crystal  space group  theory  result
ordered Li0.5K0.5PbCl3  R3, no. 146  SevenNet-l3i5 (machine-learned potential)  shear modulus (Hill average) 5.96 GPa; Young's modulus (Hill average) 16.09 GPa; elastic constant C11 25.25 GPa; elastic constant C12 16.51 GPa; elastic constant C13 13.49 GPa; elastic constant C33 24.33 GPa
NbMoCr2C2  Pm, no. 6  GGA-PBEsol  density of states within about 0.2 eV of the Fermi level 0.764 states/eV per atom; shear modulus (Hill average) 143.5 GPa; Young's modulus (Hill average) 368.2 GPa; Poisson's ratio (Hill average) 0.283; longitudinal speed of sound in a polycrystal 7.806 km/s; transverse speed of sound in a polycrystal 4.296 km/s
LuCu2As2  P-3m1, no. 164  MACE-MPA-0 (machine-learned potential)  formation energy -0.60 eV per atom
PtCoGeSi  P4mm, no. 99  GGA-PBEsol  lowest optical phonon at the zone centre (negative if imaginary) 130.9 cm⁻¹